Calculated properties

IrNi (Pmmm, No. 47), (3,3) superlattice | PET-OMat-S (machine-learned potential) | ΔH<sub>f</sub>: 0.04 eV/atom
N<sub>2</sub>TaW (P3m1, No. 156) | DFT (LDA) | ΔH<sub>f</sub>: -0.70 eV/atom
MoReSe<sub>8</sub>W<sub>2</sub> (P-6m2, No. 187), (2,2) superlattice | DFT-PBE (remark: doubtful: it includes the strain energy of another functional's geometry) | ΔH<sub>f</sub>: -0.42 eV/atom
ClF<sub>2</sub>La<sub>2</sub>Sb (P4mm, No. 99) | DFT (LDA) (remark: doubtful: it includes the strain energy of another functional's geometry) | ΔH<sub>f</sub>: -2.83 eV/atom
AlSiY (Cmcm, No. 63) | DFT (LDA) | ΔH<sub>f</sub>: -0.70 eV/atom
CoNiRhRu (Pm, No. 6), (1,1) superlattice | DFT-PBE (remark: doubtful: it includes the strain energy of another functional's geometry) | ΔH<sub>f</sub>: 0.12 eV/atom
PtPdTe2S2 (Pm) | DFT-PBEsol (remark: doubtful: it includes the strain energy of another functional's geometry) | ΔH<sub>f</sub>: -0.32 eV/atom
AlAsBSb (Pm, No. 6), (3,3) superlattice | DFT-PBEsol | ΔH<sub>f</sub>: 0.21 eV/atom
C<sub>6</sub>Nb<sub>5</sub>Ta (P-62m, No. 189) | SevenNet-0 (machine-learned potential) | ΔH<sub>f</sub>: -0.45 eV/atom
ScSe<sub>2</sub>Tl (R-3m, No. 166) | DFT-PBEsol | ΔH<sub>f</sub>: -1.25 eV/atom
CoNiGeSi (Pm) | DFT-PBEsol | ΔH<sub>f</sub>: -0.48 eV/atom
Cu<sub>4</sub>O<sub>2</sub>SSe (P2<sub>1</sub>, No. 4), (2,2) superlattice | RPBE (remark: doubtful: it includes the strain energy of another functional's geometry) | ΔH<sub>f</sub>: -0.16 eV/atom
ZrTaCN (P4/mmm) | MACE-MPA-0 (machine-learned potential) | ΔH<sub>f</sub>: -1.16 eV/atom
calcium hydride (CaH<sub>2</sub>) (Fm-3m, No. 225) | DFT-PBE | ΔH<sub>f</sub>: -0.55 eV/atom; vs experiment: CaH2 (orthorhombic, Pnma): formation enthalpy -186 kJ/mol, or -0.643 eV/atom
Sc2V2AlGaAs2 (Pm), 1 + 1 superlattice | DFT-PBEsol | ΔH<sub>f</sub>: -0.51 eV/atom
MoSeTe (R3m, No. 160) | PBE+D3(BJ) | ΔH<sub>f</sub>: -0.45 eV/atom
CdMgTe<sub>4</sub>Zn<sub>2</sub> (P3m1, No. 156), (2,2) superlattice | DFT-PBEsol | ΔH<sub>f</sub>: -0.48 eV/atom
GaIn<sub>2</sub>O<sub>6</sub>Sc (P-6m2, No. 187), (1,1) superlattice | SevenNet-l3i5+D3(BJ) (machine-learned potential) | ΔH<sub>f</sub>: -2.17 eV/atom
BSi<sub>2</sub>Ta<sub>6</sub> (P-62m, No. 189) | PET-OMAD-S (machine-learned potential) | ΔH<sub>f</sub>: -0.56 eV/atom
Ge<sub>3</sub>Ni<sub>2</sub>Pd<sub>2</sub>Si (Pm, No. 6), (1,1) superlattice | DFT-PBEsol | ΔH<sub>f</sub>: -0.46 eV/atom
CuPt-ordered GaP<sub>0.5</sub>As<sub>0.5</sub> | DFT (LDA) (remark: doubtful: it includes the strain energy of another functional's geometry) | ΔH<sub>f</sub>: -0.35 eV/atom
CoFePt (I4mm, No. 107) | DFT-PBE (remark: doubtful: it includes the strain energy of another functional's geometry) | ΔH<sub>f</sub>: -0.07 eV/atom
InTe, sheet | DFT (LDA) | ΔH<sub>f</sub>: -0.24 eV/atom
HfTiGe2 (Amm2) | DFT-PBEsol | ΔH<sub>f</sub>: -0.53 eV/atom